{"formula": "zinc-blende InP", "case": "In_{P} defect, charge +2, spin 1, about C3v symmetry, nucleus: In with 4 P at 2.55 to 2.59 Å, 6.3 Å from the atom with the most spin, mean of 3 alike", "xc": "DD-PBE0 on HSE06 geometries", "remark": "the ground state is unsure; the isotropic part lacks core polarization", "indium-115 isotropic HFC constant [MHz]": 21.6, "¹¹⁵In dipolar hyperfine coupling T (A∥ = A_iso + 2T) [MHz]": 3.06}
{"formula": "GaInO4Zn", "sg": "P2/m", "case": "Co_{Ga} defect, Ga and Zn ordered in rows, charge -1, spin 3/2, about Cs symmetry, nucleus: In with 6 O at 2.15 to 2.22 Å, 3.6 Å from the atom with the most spin, mean of 2 alike", "xc": "DFT-HSE06", "remark": "rough, as it's sensitive to the k-mesh; the isotropic part lacks core polarization", "indium-115 isotropic HFC constant [MHz]": 4.78, "¹¹⁵In dipolar hyperfine coupling T (A∥ = A_iso + 2T) [MHz]": 0.46}
{"formula": "bixbyite In2O3", "sg": "Ia-3", "case": "(F_{i} + Mg_{In}) complex, charge -1, spin 1/2, on the In site with 6 O at a mean 2.18 Å, about C1 symmetry, nucleus: In with 5 O at 2.12 to 2.20 Å and 1 F at 2.13 Å, 3.11 Å from the atom with the most spin", "xc": "DD-PBE0 on HSE06 geometries", "remark": "a lower, rearranged state exists; the isotropic part lacks core polarization", "indium-115 isotropic HFC constant [MHz]": -15.4, "¹¹⁵In dipolar hyperfine coupling T (A∥ = A_iso + 2T) [MHz]": -0.23}
{"formula": "rutile O2Sn", "case": "(N_{O} + In_{Sn}) complex, charge +3, spin 1/2, about C1 symmetry, nucleus: In with 4 O at 1.97 to 2.23 Å and 1 N at 2.29 Å, part of the defect, 2.29 Å from the atom with the most spin", "xc": "DFT-HSE06", "remark": "the isotropic part lacks core polarization", "indium-115 isotropic HFC constant [MHz]": 54.0, "¹¹⁵In dipolar hyperfine coupling T (A∥ = A_iso + 2T) [MHz]": 19.6}
{"formula": "Ge-I", "case": "(S_{Ge} + In_{Ge}) complex, at the measured lattice, charge 0, spin 1/2, about C3v symmetry, nucleus: In with 3 Ge at 2.56 Å and 1 S at 2.65 Å, part of the defect, 4.03 Å from the atom with the most spin", "xc": "PBEsol on HSE06 geometries", "remark": "the cell is far too small for this state; sensitive to the k-mesh; rough, as it's sensitive to the k-mesh; the isotropic part lacks core polarization", "indium-115 isotropic HFC constant [MHz]": 52.5, "¹¹⁵In dipolar hyperfine coupling T (A∥ = A_iso + 2T) [MHz]": 1.64}